Computed values

## tetragonal Zn2TeS (I-42d), temperature: 600, bands: hse06, carriers: holes, doping: 19
perturbation theory (r2SCAN) results
electronic permittivity, as AMSET was given it: 6.8

## orthorhombic IrAsS (Pca21)
DFT-r2SCAN results
lattice thermal conductivity in its best direction at 300 K by the Boltzmann equation in r2SCAN: 36.45 W/(m K)

## trigonal Hf2TaMn3 (P-3m1), (0001) slab
DFT-r2SCAN results
surface energy: 1.85 J/m²

## triclinic Li2ZnNb4O12 (P1)
DFT-r2SCAN results
remark: without LO-TO splitting
top optical phonon: 895 cm⁻¹